Calculated properties

rearranged form of α-cristobalite SiO2(101) with NH2, recoil ejection of NH2 from the surface, T = 0 K, supercell area 1.63 nm², one trajectory following a 6.516 eV outward normal recoil of the whole NH2 species, with its N atom 0.89 Å deeper than the topmost atom and 1 N–Si bond to the surface; r2SCAN molecular dynamics; greatest force pulling the NH2 back 4.68 eV/Å; rise of the NH2 at the greatest force 0.520 Å; angle of its flight from the normal (as the NH2 comes clear) 32 degrees; kinetic energy of its lateral motion (as the NH2 comes clear) 0.20 eV; kinetic energy of its rotation and vibration (as the NH2 comes clear) 0.08 eV; kinetic energy of the slab (as the NH2 comes clear) 0.19 eV
electron-impact dissociative attachment of FeI2(CO)2 gas forming FeI(CO)2 and I⁻; B2GP-PLYP-D3(BJ)//ωB97X-D3(BJ) (remark: not checked against measurements; a ground state's spin is unsure); thermochemical threshold energy at 0 K -0.94 eV
gas-phase reaction HN(CH3)2 + SiH(NH2)3 → H2 + Si(NH2)3(N(CH3)2), second reactant: a molecular model of a hydride on nitride; surface modeled: silicon nitride; PW6B95-D3(BJ)//ωB97X-D3(BJ) (remark: not checked against measurements); reaction enthalpy at 298 K -59.5 kJ/mol
O/W(110) with 21.2 O atoms nm⁻² adsorbed on the originally clean surface, reaction H2O(g) → O(surface) + H2(g), cell area 0.85 nm²; rev-vdW-DF2//r2SCAN+rVV10 (remark: r2SCAN+rVV10 missed its lab check; a rebuilt layer, which a real surface needn't reach; this coverage is unstable against its neighbours, or a lower structure was missed); mean reaction energy (from zero up to this coverage) -1.09 eV
hydrogenated amorphous silicon carbonitride (SiCN:H) with 39% H (modelled as Si36N22C28H54), reaction Si-N + H2S → Si-SH + H-N of one molecule with one Si-N bond, at one 1.71 Å bond picked for a low transition state, with the attacked Si bonded to 4 N, and the leaving N to 1 H and 2 Si at angles of 112° and 127° to the bond; rev-vdW-DF2 on r2SCAN+rVV10 geometries (remark: barely checked against measurements; the glass is a bond-switching model; probably about 0.2 eV too low, to judge by coupled cluster on molecules; the attacked bond doesn't fully break; a higher saddle may lie on the way; the product is barely a minimum); transition-state energy (relative to the free gas and the empty glass) 0.17 eV; activation barrier (from the molecule's lowest state beside the bond) 0.55 eV
gaseous MoCl(PMe3)2⁻, triplet, anion of: chlorobis(trimethylphosphine)molybdenum; PBE0-D3(BJ)//ωB97X-D3(BJ) (remark: the singlet is spin-contaminated, so the true gap is probably about twice this); electronic energy of the singlet relative to the triplet 0.21 eV
LaF3(0001), ligand transfer F* + Hacac → acac* + HF, which hands acac to a top La atom (originally bonded to 9 F), 1.33 nm² cell; r2SCAN+rVV10 (remark: other bonds change too; the product has a lower form); length of the new O-La bond in the product 2.50 Å
amorphous Ga2O3, Ga atom (bonded to 4 O; 3.73 Å from the defect) at an O vacancy (charge 0; the missing O was bonded to 3 Ga; nearest metals Ga at 1.3 Å, Ga at 1.8 Å, Ga at 1.9 Å, Ga at 3.2 Å and Ga at 3.4 Å); DFT-r2SCAN (remark: not checked against measurements; a learned potential made the glass; includes a lasting rearrangement of the glass; with the core hole its sign may differ); initial-state Ga 1s binding-energy shift (relative to its element's mean in the defect-free film) -0.55 eV; initial-state Ga 1s binding-energy shift (relative to the same atom without the defect) -0.39 eV
bare W(110) versus AlN(0001), with NH2 on three in four of the top Al atoms and NH3 on the rest, initial uptake of tetrakis(dimethylamido)hafnium after the inhibitor acetic acid (100 Pa; a layer with a one-molecule gap in each cell wherever it stays), precursor at 10 Pa; transition-state theory on optB88-vdW//r2SCAN+rVV10 (no better than guessing on published processes) (remark: r2SCAN+rVV10 missed its lab check on sticking probabilities; first steps on ideal surfaces, not a film's selectivity; this approach missed its lab check on selectivity; uptake on W(110) is rough); log10 of the uptake rate on W(110) over that on AlN (150 °C) -21.0; log10 of the uptake rate on W(110) over that on AlN (250 °C) -17.5; log10 of the uptake rate on W(110) over that on AlN (350 °C) -15.0
H interstitial near the interface between HfO2/SiO2 and Si0.75Ge0.25(001) strained to Si, in Si0.75Ge0.25, 0.4 Å from the lower Si0.75Ge0.25(001)/SiO2 interface (no. 4), bonded to 2 Si for q = +1 and 1 Si for q = -1; HISS (remark: one site in one model; the same calculation in HSE06 missed its lab check); transition level above valence band of Si0.75Ge0.25 (+1/-1) 0.65 eV
AuPb3 [I-42m], r2SCAN-optimized geometry; DFT-PBEsol; mean Fermi velocity 6.10 ×10⁵ m/s
initially bare (10-10) surface of AlN after replacing 4.3 N per nm² with 3 Br each, reaction N(surface) + 3/2 Br2(g) → 3 Br(surface) + 1/2 N2(g), cell area 0.93 nm²; r2SCAN+rVV10 (remark: not checked against measurements; a rebuilt layer, which a real surface needn't reach); mean reaction energy (from zero up to this coverage) -3.85 eV
non-crystalline Al2O3 with 7.2 surface OH groups per square nanometer, reaction O-H* + HBpin → O-B(pin)* + H2 (HBpin = pinacolborane), A = 1.11 nm², P = 10 Pa; transition-state theory on r2SCAN+rVV10 (remark: this method missed its lab check on sticking probabilities; a higher saddle may lie on the way; includes a surface proton's move; one patch of a glass that a learned potential made; other bonds change too; the slab has a lower form); Arrhenius activation energy of the reaction from the adsorbed state (250 °C) 0.73 eV; log10 of the prefactor of the reaction from the adsorbed state in s⁻¹ (250 °C) 12.6; log10 of the rate constant of the reaction from the adsorbed state in s⁻¹ (250 °C) 5.6
acid hydrolysis of the Si–C bond in Si(CH2SiH3)F2-CH2SiH3 (a cluster model of SiC or SiCO) by H3O⁺ in aqueous solution, 3 additional explicit water molecules, 1 M etchant, direct pathway without adduct formation; ωB97M-V/C-PCM//B3LYP-D4 (remark: this method missed its lab check; the change with temperature is unreliable; probably too high, as the hydronium must stay beside the bond); log10 of the Eyring rate per bond in s⁻¹ (80 °C, 1 mol/L of etchant) -16.7; log10 of the Eyring rate per bond in s⁻¹ (160 °C, 1 mol/L of etchant) -12.9
gas-phase dissociative electron attachment e⁻ + Ge(OEt)2 → Ge(OEt)⁻ + OEt; PBE0-D3(BJ)//ωB97X-D3(BJ) (remark: not checked against measurements; a structure keeps a stray imaginary mode); thermochemical threshold energy at 0 K 2.99 eV
Be-doped polar orthorhombic ZrO2 (Pca2₁) with Be on 3.12% of cation sites and charge-compensating vacancies on 1.56% of O sites, (111) film, -2% biaxial strain, one Zr31BeO63 SQS; DFT (LDA) (remark: not checked against measurements); mean static permittivity (at fixed strain) 23.4; static permittivity normal to the film (at fixed strain) 25.1; mean optical permittivity 5.43; static permittivity along the long axis a (at fixed strain) 20.1; static permittivity along b (at fixed strain) 24.7; static permittivity along the polar axis c (at fixed strain) 25.4
N substituting for one Si atom at a depth of 4.5 Å in Mo/Si-terminated tetragonal MoSi2(110), N shifts off the site during geometry optimization; rev-vdW-DF2; height of N above the clean surface's top atoms -4.58 Å; displacement of N from the lattice site 0.91 Å; distance from N to the nearest Si 1.84 Å; distance from N to the nearest Mo 2.22 Å; Bader charge of N -1.53 e; largest displacement of a host atom 0.15 Å
Ta(NH2)(HF)F2 on N-terminated ε-TaN(10-11); rev-vdW-DF2 (remark: some starts fell apart, so it may be short-lived); net Bader charge on the adsorbate -0.02 e; work function change on adsorption (one adsorbate per 1.12 nm²) 0.37 eV; highest harmonic wavenumber of the adsorbate 3379 cm-1
uncovered TiN(100) compared with amorphous SiO2 having an OH density of 4.1 nm⁻², initial uptake of HfCl4 after the inhibitor butanal (100 Pa; a layer with a one-molecule gap in each cell wherever it stays), precursor supplied at 10 Pa; transition-state theory on r2SCAN+rVV10 (no better than guessing on published processes) (remark: this method missed its lab check on sticking probabilities; first steps on ideal surfaces, not a film's selectivity; one patch of a glass that a learned potential made; the limits are for a further step that takes 1 s or no time; the slab has a lower form; this approach missed its lab check on selectivity; uptake on TiN(100) is rough); lower limit of log10 of the uptake rate on TiN(100) over that on SiO2 (350 °C) -2.3; upper limit of log10 of the uptake rate on TiN(100) over that on SiO2 (350 °C) -0.4
electron-attachment-induced fragmentation of vapor-phase YOCl into YO⁻ and neutral Cl; r2SCAN-D4//ωB97X-D3(BJ) (remark: not checked against measurements); thermochemical threshold energy at 0 K 3.66 eV
bare NiAl(110) following bromine adsorption, 1.1 × 10¹⁴ cm⁻² Br added, removal of one surface atom as Ni(g), cell area 0.92 nm²; rev-vdW-DF2//r2SCAN+rVV10 (remark: not checked against measurements; an upper bound); removal energy (at the easiest site found, with any ligands taken from the surface) 5.54 eV
η2-CuAl, relaxed using the r2SCAN functional, b the shortest axis and a the longest; PBEsol + Boltzmann transport with a constant mean free path (remark: the same calculation in r2SCAN missed its lab check); apparent carrier density from the size of the mean Hall coefficient at 295 K 4.94 ×10²² cm⁻³; Hall mobility at 295 K per nm of mean free path 1.05 cm²/(V s)
YRu2Si2 [I4/mmm], r2SCAN-optimized geometry; DFT-PBEsol; mean Fermi velocity 5.68 ×10⁵ m/s
C54 TiSi2(001) with 8.3 O atoms per nm², deposited at random and annealed, mean of 2 samples, 157 Å² surface cell, with a the shortest axis and c the longest; r2SCAN + Boltzmann transport (remark: this method missed its lab check on pure metals; the bare face reconstructs in this cell); diffuseness 1 - p of electron scattering (share of drift momentum lost, 0 if specular) 0.809; added resistivity times thickness per surface of a thick film (averaged over current directions) 13.28 μΩ cm nm; added resistivity times thickness per surface of a thick film (current along [100]) 14.51 μΩ cm nm; added resistivity times thickness per surface of a thick film (current along [010]) 12.05 μΩ cm nm
Rh, Zn–vacancy pair, most stable configuration on the diffusion path; RPBE (remark: a rival form or path lies close; the same calculation in PBEsol missed its lab check); relaxation volume -4.4 Å³
amorphous In-Ga-Zn-O (In:Ga:Zn = 2:1:2), O atom (neighbours Zn at 1.90 Å (which has 4 O), Zn at 2.05 Å (4 O), In at 2.14 Å (6 O); 2.98 Å from the defect) at an O vacancy (charge +2; the missing O was bonded to 1 In, 1 Ga and 1 Zn; nearest metals Zn at 2.3 Å, Ga at 2.7 Å, In at 3.0 Å, In at 3.1 Å and Ga at 3.4 Å), 1 eV line broadening, absolute energy scale set by the measured peak of ZnO; r2SCAN with half a core hole (remark: not checked against measurements; a learned potential made the glass); peak cross-section of the O K-edge absorption (1st of 3 peaks) 1.08 Mb; peak cross-section of the O K-edge absorption (2nd of 3 peaks) 0.98 Mb; peak cross-section of the O K-edge absorption (3rd of 3 peaks) 0.50 Mb
TiB2 [P6/mmm], Cu(i) migration; optB86b-vdW on r2SCAN geometries (remark: not checked against measurements; may not be converged with the cell's size); solution energy at the highest saddle (against bulk Cu) 8.89 eV
gaseous As(OEt)2⁺, singlet, cation of: diethoxoarsenic; ωB97X-D3(BJ); shortest As-O distance (center to ligand) 1.676 Å; longest As-O distance (center to ligand) 1.696 Å; O-As-O angle 100 degrees
reaction Al(N(CH3)2)3I* → Al(N(CH3)2)2I* + N(CH3)2* on Al-terminated θ-CuAl2(001); harmonic transition-state theory on rev-vdW-DF2 (remark: this method missed its lab check on barriers; DFT didn't follow the whole path); log10 of the forward rate constant in s⁻¹ (200 °C) 5.8; log10 of the forward rate constant in s⁻¹ (300 °C) 7.0; log10 of the forward rate constant in s⁻¹ (400 °C) 7.8; log10 of the backward rate constant in s⁻¹ (300 °C, per site at unit coverages) 4.5
reaction TiBr4(g) + 3 Al(CH3)3(g) → Al3Ti(s) + 5/2 C2H6(g) + 4 CH3Br(g); CCSD(T) with measured sublimation enthalpies and rev-vdW-DF2's formation energy of the solid; reaction enthalpy at 298 K 2.32 eV
β-Ga2O3 (C2/m) with substitutional H_O at a concentration of 3.2×10²¹ cm⁻³ (5.56% of O sites), periodically repeated neutral dopants, site with 3 Ga neighbors (1 tetrahedrally coordinated), r2SCAN lattice constants of the pristine host, site symmetry m, no SOC; HSE06 on r2SCAN geometries (remark: not checked against measurements); computed band gap of the undoped host 4.151 eV
cluster of 3 Mo atoms on Si(100)-(2×1) whose dimers each bear one OH group and one H atom, with the OH groups confined to one side of the row, lowest-energy structure found, surface reactions included; rev-vdW-DF2 (remark: the same calculation in r2SCAN+rVV10 missed its lab check; an atom lies within the surface; includes the cost of raising sunken adatoms to the surface; it reacts with the surface, and a lower structure may well be missing); binding energy per atom against isolated adatoms (positive if bound) 1.21 eV